Computed values

## rhombohedral BiAsSe₃ (R3m), P = 1 GPa
rVV10 results
cell volume per atom: 26.3 Å³ per atom

## trigonal ordered SnSSe₀.₅Te₀.₅ (P3m1), under uniaxial strain of -1% in the [11̄00] direction
HSE06+D3(BJ) results
cell volume per atom: 24.2 Å³ per atom